DFT results

compound, space group, case, functional, remark, surface energy [J m⁻²], experiment
Fe2CoPd, Cmcm, "(001) surface, 4.0 Å film", EAM (force field), -, 1.65, -
Zr4CN3(010) surface, C2/m, thickness t = 8.0 Å, DFT-r2SCAN, doubtful: it includes the strain energy of another functional's geometry, 2.82, -
L12 AuCu3(111) surface, Pm-3m, thickness t = 12.9 Å, EAM (force field), -, 1.31, -
NiAs-type CrSe(10-10) surface, P63/mmc, thickness t = 13.1 Å, CHGNet 0.3.0 (machine-learned potential), not the ground state, 0.27, -
strontium platinum arsenide SrPtAs, P63/mmc, "(11-20) slab, thickness t = 8.6 Å", PW91, doubtful: it includes the strain energy of another functional's geometry, 0.89, -
platinum nickel silicide PtNiSi2, Pmn21, "(010) slab, thickness t = 10.8 Å", DFT-PBEsol, doubtful: it includes the strain energy of another functional's geometry, 2.05, -
PtPdGeSi(100) surface, Pmn21, thickness t = 5.4 Å, DFT-r2SCAN, -, 1.37, -
Cu, Fm-3m, "(111) surface, 22.6 Å film", MACE-MPA-0 (machine-learned potential), -, 1.23, Cu (Fm-3m): mean surface energy = 1.75 J/m² (in ultra high vacuum or helium)